Simulation summary

With r²SCAN0, we obtain for lead sulfide (PbS) [P6$_{3}$/mmc, No. 194] (wurtzite input cell) a calculated band gap of 2.90 eV. In experiments on PbS (phase not stated), the band gap is 0.41 eV (bulk value). With GGA-PBEsol, we obtain for Mn2Fe2Co10NiPd [I4/mmm] (-1% biaxial strain in the (001) plane) a calculated band gap of 0.00 eV.